Calculated properties

DFT-PBEsol run on HfZr5Rh4Cu2 (I4mm), +4.5% biaxial strain in the (110) plane finished: lowest optical phonon at the zone centre (negative if imaginary) = 38.64 cm⁻¹
PET-OMat-S+D3(BJ) (machine-learned potential) run on In5AlAs3Bi3 (P3m1), uniaxial strain ∥ [11-20]: -1% finished: lowest optical phonon at the zone centre (negative if imaginary) = 18.37 cm⁻¹
DFT-PBEsol run on GaInAg2SeTe3 (P1) finished: lowest optical phonon at the zone centre (negative if imaginary) = 28.79 cm⁻¹
DFT (r2SCAN) run on ZnHg2MgS4 (R3m) finished: lowest optical phonon at the zone centre (negative if imaginary) = 21.39 cm⁻¹
PET-MAD-S 1.6+D3(BJ) (machine-learned potential) run on TiNa3KS4 (P-43m) finished: lowest optical phonon at the zone centre (negative if imaginary) = 48.13 cm⁻¹
r2SCAN+D3(BJ) run on AuAgCl4 (C2/c), (001) plane strained biaxially by -2% finished: lowest optical phonon at the zone centre (negative if imaginary) = 27.22 cm⁻¹
DFT (r2SCAN) run on GaBP2 (P3m1), uniaxial strain ∥ [1-100]: +1% finished: lowest optical phonon at the zone centre (negative if imaginary) = 129.1 cm⁻¹, mean lattice thermal conductivity at 300 K = 51.13 W/(m K), lattice thermal conductivity across the c axis at 300 K = 52.97 W/(m K), lattice thermal conductivity along the c axis at 300 K = 47.44 W/(m K), mean lattice thermal conductivity at 300 K with a single isotope of each element = 54.92 W/(m K)
MACE-MPA-0 (machine-learned potential) run on Zn2Pt2LaCa (P-3m1) finished: lowest optical phonon at the zone centre (negative if imaginary) = 56.72 cm⁻¹
PET-OMat-S (machine-learned potential) run on FeIr2Rh (I-4m2), at 6 GPa finished: lowest optical phonon at the zone centre (negative if imaginary) = 143.1 cm⁻¹
DFT-PBEsol run on Cu3RbO2 (P-3m1) finished: lowest optical phonon at the zone centre (negative if imaginary) = 39.35 cm⁻¹, mean electronic relative permittivity = 4.964, long-wavelength refractive index (mean over directions) = 2.228
DFT (r2SCAN) run on CrZr4 (R-3m) finished: lowest optical phonon at the zone centre (negative if imaginary) = 102.0 cm⁻¹
DFT (r2SCAN) run on Hg3Cd2Te5 (R3m), (0001) plane strained biaxially by -2% finished: lowest optical phonon at the zone centre (negative if imaginary) = 15.92 cm⁻¹
DFT (r2SCAN) run on HfZnCu2S4 (I-42m) finished: lowest optical phonon at the zone centre (negative if imaginary) = 66.58 cm⁻¹
hybrid DFT (HSE06) run on Au2PdCuIn2 (P-4m2) finished: lowest optical phonon at the zone centre (negative if imaginary) = 60.41 cm⁻¹
PET-MAD-S 1.6 (machine-learned potential) run on Cu2In4BiSbTe4 (C222) finished: lowest optical phonon at the zone centre (negative if imaginary) = 35.77 cm⁻¹
DFT-PBEsol run on InAl2 (C2/m) finished: lowest optical phonon at the zone centre (negative if imaginary) = 76.06 cm⁻¹
DFT (r2SCAN) run on Pb4SSe2Te (R3m) finished: lowest optical phonon at the zone centre (negative if imaginary) = 17.25 cm⁻¹
r2SCAN+D3(BJ) run on Pt2Ti2S3Se5 (Pm), uniaxial strain ∥ [001]: +0.75% finished: lowest optical phonon at the zone centre (negative if imaginary) = -60.89 cm⁻¹
DFT (r2SCAN) run on GaIn2NSb2 (P3m1) finished: lowest optical phonon at the zone centre (negative if imaginary) = 24.30 cm⁻¹
hybrid DFT (HSE06) run on In2CaO4 (Cmcm) finished: lowest optical phonon at the zone centre (negative if imaginary) = 52.81 cm⁻¹
PET-OMat-S (machine-learned potential) run on InAuTe2 (I-42d) finished: lowest optical phonon at the zone centre (negative if imaginary) = 11.99 cm⁻¹
DFT (LDA) run on B2NP (Pmn21) finished: lowest optical phonon at the zone centre (negative if imaginary) = 211.8 cm⁻¹
DFT (LDA) run on BaNaAs (P-6m2) finished: lowest optical phonon at the zone centre (negative if imaginary) = -26.67 cm⁻¹
DFT (r2SCAN) run on Al3P2As (P3m1), uniaxial strain ∥ [1-100]: +0.75% finished: lowest optical phonon at the zone centre (negative if imaginary) = 83.81 cm⁻¹, mean lattice thermal conductivity at 300 K = 58.08 W/(m K), lattice thermal conductivity across the c axis at 300 K = 67.06 W/(m K), lattice thermal conductivity along the c axis at 300 K = 40.13 W/(m K), mean lattice thermal conductivity at 300 K with a single isotope of each element = 58.08 W/(m K)
PET-MAD-S 1.6 (machine-learned potential) run on Ti6SiSn2 (P-62m) finished: lowest optical phonon at the zone centre (negative if imaginary) = 110.5 cm⁻¹
PET-OMat-S (machine-learned potential) run on Sn3Rh4Nb4Sb (P-43m), (111) plane strained biaxially by -0.5% finished: lowest optical phonon at the zone centre (negative if imaginary) = 93.92 cm⁻¹
DFT (r2SCAN) run on ZrCu2Na2Se4 (C2/m) finished: lowest optical phonon at the zone centre (negative if imaginary) = 45.29 cm⁻¹
DFT (r2SCAN) run on HfCd2O4 (C2/m), (001) plane strained biaxially by +2.25% finished: lowest optical phonon at the zone centre (negative if imaginary) = 54.55 cm⁻¹
DFT (r2SCAN) run on K2FeGeTe4 (I-42m), -1% uniaxial strain along [001] finished: lowest optical phonon at the zone centre (negative if imaginary) = -316.2 cm⁻¹
MACE-MPA-0 (machine-learned potential) run on L12 Ru3Nb finished: lowest optical phonon at the zone centre (negative if imaginary) = 65.49 cm⁻¹
DFT-PBEsol run on AlInSc2N4 (Pm), uniaxial strain ∥ [010]: -2% finished: lowest optical phonon at the zone centre (negative if imaginary) = 109.0 cm⁻¹, mean electronic relative permittivity = 6.432, long-wavelength refractive index (mean over directions) = 2.536
DFT-PBEsol run on w-BAs, (10-10) plane strained biaxially by +0.5% finished: lowest optical phonon at the zone centre (negative if imaginary) = 130.6 cm⁻¹, mean lattice thermal conductivity at 300 K = 903.1 W/(m K), lattice thermal conductivity across the c axis at 300 K = 969.9 W/(m K), lattice thermal conductivity along the c axis at 300 K = 769.4 W/(m K), mean lattice thermal conductivity at 300 K with a single isotope of each element = 1024 W/(m K) [lab value: unstrained BAs (F-43m): thermal conductivity = 1000 W/(m K); unstrained BAs (zincblende, F-43m): thermal conductivity = 1180 W/(m K) (single crystal, 298 K, isotopically pure 11B, highest of many spots, time-domain thermoreflectance), thermal conductivity = 1300 W/(m K) (single crystal, 298 K, nearly defect-free)]